First-principles data

We ran rev-vdW-DF2 on the reaction TiI4* → TiI3* + I* on Al-terminated γ-TiAl(110) precovered with 8.8 H per nm² (simulation cell of 1.37 nm² in the surface plane) (remark: this method missed its lab check on clean surfaces' barriers; it binds differently on the clean surface; DFT didn't follow the whole path; the clean surface's value is doubtful) and found that its energy of the transition state less that on the clean surface, both relative to the gas is -1.55 eV.